First-principles data

At the r2SCAN meta-GGA level, a (100) slab of strontium nickel germanide SrNiGe3 [I4mm] (no spin) shows a surface energy of 0.80 J/m2.
At the r2SCAN meta-GGA level, the (01-18) surface of Zr3NbC2N2 [R-3m] shows a surface energy of 1.61 J/m2.
According to r2SCAN meta-GGA, a (11-20) slab of ordered Mg0.8Cd0.2S [R3m] has a surface energy of 0.62 J/m2.
At the r2SCAN meta-GGA level, a (0001) slab of LiGe3SbTe5 [R3m] (remark: may be polar) shows a surface energy of 0.36 J/m2.